Calculated properties

With HISS, we obtain for an undercoordinated Si atom with a dangling bond and bonds to one Ge and two Si near the interface of nitrogen-incorporated SiO2 on Si0.75Ge0.25(110) constrained in plane to the Si lattice (0.6 Å into the Si0.75Ge0.25 from interface 1, total charge 0, reaction: Si• + H2 → Si-H + H) (remark: one path at one site in one model; an end point may not be fully relaxed; the same calculation in HSE06 missed its lab check) a reaction energy referenced to isolated reactants, with the products fully separated of 1.04 eV.